DFT results

Formula	Symmetry	Method	Remark	SnS–SnTe mixing energy (Pnma endmembers as reference) [meV/atom]
Sn8Te5S3	Cm	LDA	doubtful: it includes the strain energy of another functional's geometry	32.30